Calculated properties

At the r2SCAN+rVV10 level, the etch step (*O)2SiF(OH) + HF(g) + HF(g) → (*O)SiF2(OH) + *OH + HF(g) (HF breaking the Si-O back bond, with a second HF as the proton's relay) on SiO2(0001) (α-quartz) with a surface hydroxyl density of 9.7 nm⁻² in the form of geminal silanols (simulation cell with a 1.44 nm² cross-section parallel to the surface) (remark: not checked against measurements; a better way to the gas may need less) shows an energy change on desorption of the gaseous product of 0.56 eV.